1. AsBiSeZn (R3m, No. 160): HSE06 calculated smallest direct gap 0.635 eV, hole mass (harmonic mean over directions) 0.299 m_e
2. SrSc2S4 (I422), on the lattice of SrAl2S4: r²SCAN+D3(BJ)-ATM calculated smallest direct gap 1.697 eV